compound, symmetry, case, theory, remark, result
VMoTaO6, P-421m, "(001) surface, 17.1 Å film", WC, -, "near-Fermi-level density of states (DOS, window half-width ≈ 0.2 eV) 0.267 states/eV per atom"
ScHf3Pt2, Pmc21, "(110) surface, 7.9 Å film", r²SCAN, -, "near-Fermi-level density of states (DOS, window half-width ≈ 0.2 eV) 0.804 states/eV per atom"
(110) Zr₄NbPd₃ surface, P4/mmm, 12.0 Å thick, r²SCAN, -, "near-Fermi-level density of states (DOS, window half-width ≈ 0.2 eV) 1.101 states/eV per atom"
(100) Ba₂In₃Bi₂ surface, C2/m, 11.5 Å thick, HSE12s, -, "near-Fermi-level density of states (DOS, window half-width ≈ 0.2 eV) 0.454 states/eV per atom"
(110) CrN surface, I4/m, 15.9 Å thick, GGA-PBEsol, -, "near-Fermi-level density of states (DOS, window half-width ≈ 0.2 eV) 0.894 states/eV per atom"
NiPt, I41/amd, "(001) surface, 5.7 Å film", r²SCAN, -, "near-Fermi-level density of states (DOS, window half-width ≈ 0.2 eV) 1.100 states/eV per atom; spin polarization near the Fermi level -68.69 %; maximum spin magnetic moment on a single atom 1.068 μB"
(001) YbNiGa surface, Pnma, 11.0 Å thick, HSE, -, "near-Fermi-level density of states (DOS, window half-width ≈ 0.2 eV) 0.491 states/eV per atom"
Hf2Rh6C, Fm-3m, "(111) surface, 4.6 Å film", HSE, doubtful, "near-Fermi-level density of states (DOS, window half-width ≈ 0.2 eV) 0.792 states/eV per atom"
(110) NbPt₂ surface, Immm, 9.1 Å thick, r2SCAN+SOC, -, "near-Fermi-level density of states (DOS, window half-width ≈ 0.2 eV) 0.574 states/eV per atom"
(100) TiWO₃ surface, C2/m, 10.4 Å thick, r2SCAN+D3(BJ), -, "near-Fermi-level density of states (DOS, window half-width ≈ 0.2 eV) 0.503 states/eV per atom"
Rh5AgIn4, P4/mmm, -, r2SCAN+rVV10, -, "near-Fermi-level density of states (DOS, window half-width ≈ 0.2 eV) 0.341 states/eV per atom"
YGe, Pnma, -, optB86b-vdW, -, "near-Fermi-level density of states (DOS, window half-width ≈ 0.2 eV) 0.472 states/eV per atom"